DFT results

1. strained Si:B (N_B = 3×10¹⁴ cm⁻³, ε = −0.55%): VASP (PBEsol) (remark: the next with an even envelope) splitting ΔE to the next level 15.3 meV
2. GaAs:Ge ([Ge] = 2×10¹³ cm⁻³, ε = +0.6%): effective-mass theory with HSE06 parameters and dopant level (remark: the next with an even envelope) splitting ΔE to the next level 20.1 meV